Ni2Ga2Sn (P-3m1) was studied in PBEsol+DMFT, where its maximum long-time d-shell magnetic moment in the paramagnetic phase equals 0.014 Bohr magnetons, its largest instantaneous d-shell magnetic moment equals 0.952 Bohr magnetons and its quasiparticle mass enhancement equals 1.122.
InNiIrSc (#216) was studied in PBEsol+DMFT, where its maximum long-time d-shell magnetic moment in the paramagnetic phase equals 0.131 Bohr magnetons, its largest instantaneous d-shell magnetic moment equals 0.998 Bohr magnetons and its quasiparticle mass enhancement equals 1.229.
Within PBEsol+DMFT, Pd<sub>2</sub>Fe<sub>2</sub>Cr (#139) (at a pressure of 3 GPa) is found to have a maximum long-time d-shell magnetic moment in the paramagnetic phase of 2.300 Bohr magnetons and a largest instantaneous d-shell magnetic moment of 2.860 Bohr magnetons.
Within PBEsol+DMFT, SnPdPt<sub>2</sub> (#123) is found to have a maximum long-time d-shell magnetic moment in the paramagnetic phase of 0.020 Bohr magnetons, a largest instantaneous d-shell magnetic moment of 0.727 Bohr magnetons and a quasiparticle mass enhancement of 1.014.
Al<sub>2</sub>TaTi (#65) was studied in PBEsol+DMFT, where its maximum long-time d-shell magnetic moment in the paramagnetic phase equals 0.199 Bohr magnetons, its largest instantaneous d-shell magnetic moment equals 1.620 Bohr magnetons and its quasiparticle mass enhancement equals 1.133.
Within PBEsol+DMFT, B19 AuTi (#51) (-3% equibiaxial strain in (100)) is found to have a maximum long-time d-shell magnetic moment in the paramagnetic phase of 0.509 Bohr magnetons, a largest instantaneous d-shell magnetic moment of 1.724 Bohr magnetons and a quasiparticle mass enhancement of 1.519.
Within PBEsol+DMFT, V<sub>2</sub>TaN<sub>3</sub> (#157) is found to have a maximum long-time d-shell magnetic moment in the paramagnetic phase of 0.238 Bohr magnetons, a largest instantaneous d-shell magnetic moment of 1.772 Bohr magnetons and a quasiparticle mass enhancement of 1.320.
AlCu<sub>4</sub>Mo (#65) was studied in PBEsol+DMFT, where its maximum long-time d-shell magnetic moment in the paramagnetic phase equals 0.233 Bohr magnetons, its largest instantaneous d-shell magnetic moment equals 1.764 Bohr magnetons and its quasiparticle mass enhancement equals 1.124.
Sc2CoIn (P4/mmm) (-1.5% biaxial strain in the (100) plane, other dimensions held) was studied in PBEsol+DMFT, where its maximum long-time d-shell magnetic moment in the paramagnetic phase equals 0.547 Bohr magnetons, its largest instantaneous d-shell magnetic moment equals 1.509 Bohr magnetons and its quasiparticle mass enhancement equals 1.692.
VNb<sub>2</sub>Ta<sub>2</sub>N<sub>5</sub> (#156) was studied in PBEsol+DMFT, where its maximum long-time d-shell magnetic moment in the paramagnetic phase equals 0.050 Bohr magnetons, its largest instantaneous d-shell magnetic moment equals 1.686 Bohr magnetons and its quasiparticle mass enhancement equals 1.130.
HgMn<sub>4</sub>STe<sub>4</sub> (#160) was studied in PBEsol+DMFT (remark: not the ground state), where its maximum long-time d-shell magnetic moment in the paramagnetic phase equals 4.857 Bohr magnetons and its largest instantaneous d-shell magnetic moment equals 4.872 Bohr magnetons.
Within PBEsol+DMFT, TiAl5 (P6322) is found to have a maximum long-time d-shell magnetic moment in the paramagnetic phase of 0.472 Bohr magnetons, a largest instantaneous d-shell magnetic moment of 1.715 Bohr magnetons and a quasiparticle mass enhancement of 1.237.